* CdSc2O4 in #227: r2SCAN meta-GGA rigidity modulus 59 GPa, Young's modulus E 158 GPa